DFT results

Within PBEsol, TiCo5Al4 [P4/mmm] (+3% uniaxial strain along [110], other dimensions held) is found to have a calculated VBM–CBM gap of 0.00 eV.
Within HSE06, Ir$_2$Ni intermetallic [Fmmm] is found to have a calculated VBM–CBM gap of 0.00 eV.
ScIn2SiS2 [C2/c] (at 2 GPa) was studied in PBEsol, where its calculated VBM–CBM gap equals 0.00 eV.
Within r2SCAN+SOC, cation-ordered rock-salt NbLi$_3$O$_4$ is found to have a calculated VBM–CBM gap of 4.47 eV.
Zr$_8$Cu$_2$FeNi intermetallic [P422] (+1.8% shear, axes [001] and [110]) was studied in PBEsol, where its calculated VBM–CBM gap equals 0.00 eV.
Within HSE06, AgRbSiF$_6$ [P312] is found to have a calculated VBM–CBM gap of 5.38 eV.
Within PBEsol, the cobalt germanide Co$_3$Ge [Cmcm] (ferromagnetic order) is found to have a calculated VBM–CBM gap of 0.00 eV.
BF$_2$ [P2$_1$/c] was studied in HSE06+D3, where its calculated VBM–CBM gap equals 6.82 eV.
Within PBEsol+DMFT, the titanium tin gallium oxide Ti$_5$SnGa$_2$O$_2$ [Amm2] is found to have a calculated VBM–CBM gap of 0.00 eV.
Within optB88-vdW, CoGa$_2$ intermetallic [P4/mmm] is found to have a calculated VBM–CBM gap of 0.00 eV.
GaAgP$_2$SeS$_5$ [P1] was studied in r2SCAN+D3(BJ), where its calculated VBM–CBM gap equals 1.31 eV.
Within r2SCAN+SOC, Ta$_2$TiMo$_9$ intermetallic [Immm] is found to have a calculated VBM–CBM gap of 0.00 eV.